DFT results

| Crystal | Symmetry | Case | Functional | Remark | Result |
|---|---|---|---|---|---|
| MoW5 | C2/m | (100) in-plane biaxial strain of +3.6% | r2SCAN | - | a-axis length 9.848 Å; unit-cell parameter b 3.286 Å; c-axis lattice parameter 6.572 Å; mass density 16.82 g/cm^3; avg. NN distance rNN 2.791 Å; d_min(Mo–first shell) 2.790 Å |
| RuLaSbO6 | P312 | - | vdW-DF-cx | - | average volume per atom 14.1 Å³ per atom |
| Sb8Se5STe6 | Cm | - | r2SCAN+D3(BJ) | - | hole effective mass mh* harmonically averaged over directions 0.626 m_e |
| VHfBr6 | P-31m | spin-parallel state | LDA | - | net spin moment 0.33 μB/atom |
| BiIn5Ag2Ni2 | P3m1 | (0001) in-plane biaxial strain of -1.5% | BEEF-vdW | - | density of electronic states g(E) within roughly 0.2 eV on either side of the Fermi level 0.470 states/eV per atom |
| Sn2NiP3 | Cm | - | OFR2 | doubtful: it includes the strain energy of another functional's geometry | enthalpy of formation -0.13 eV per atom |
| CS2 | P42/mnm | - | LDA | - | average volume per atom 22.9 Å³ per atom |
| AgPd2RhMg4 | R-3m | with the lattice vectors of Mg4RhNi2Ag | optB88-vdW | - | density of electronic states g(E) within roughly 0.2 eV on either side of the Fermi level 0.404 states/eV per atom |